Simulation summary

AlN (wurtzite), Ca content 12.5% and Si content 12.5% of cation sites, stress-free, one quasi-random Al36Ca6Si6N48 cell, single domain | DFT-PBEsol (remark: not checked against measurements) | e33 piezoelectric coefficient 1.49 C/m² | e31 piezoelectric coefficient -0.56 C/m² | e15 piezoelectric coefficient -0.39 C/m² | e31,f piezoelectric coefficient of a substrate-clamped film -1.10 C/m²